trigonal Au2Ag (#164); SevenNet-0 (machine-learned potential); energy of formation 0.0 eV per atom